Computed values

compound  symmetry  case  functional  result
tetragonal TaNbCu3Al3  P4mm  under biaxial strain of +3% in the (001) plane  GGA-PBEsol  min. optical phonon freq. at Γ (imag. as negative) 111.2 cm^-1
wurtzite GaAs  P63mc  +4.5% shear strain between [0001] and [11-20]  PET-MAD-S 1.6 (machine-learned potential)  min. optical phonon freq. at Γ (imag. as negative) 63.57 cm^-1
MgCdIn4O8  F-43m  -  r²SCAN  min. optical phonon freq. at Γ (imag. as negative) 85.10 cm^-1; average lattice thermal conductivity at 300 K 14.13 W/mK; mean phonon thermal conductivity κph at 300 K, excluding phonon-isotope scattering 14.23 W/mK
TiAl3-type Pd3In  I4/mmm  +1.5% uniaxial strain along [110]  HSE  min. optical phonon freq. at Γ (imag. as negative) 132.8 cm^-1
tetragonal Li4OBr2  I4/mmm  under uniaxial strain of +2.25% in the [110] direction, other dimensions fixed  HSE  min. optical phonon freq. at Γ (imag. as negative) 77.06 cm^-1
tetragonal ZrTiAg  P4/mmm  -  SevenNet-l3i5 (machine-learned potential)  min. optical phonon freq. at Γ (imag. as negative) 66.78 cm^-1
tetragonal PbSe2  I4/mcm  under biaxial strain of +0.75% in the (001) plane  GFN1-xTB (tight binding)  min. optical phonon freq. at Γ (imag. as negative) 42.38 cm^-1
orthorhombic Sc3RuGaAl2Ge2  Amm2  -  GGA-PBEsol  min. optical phonon freq. at Γ (imag. as negative) 126.9 cm^-1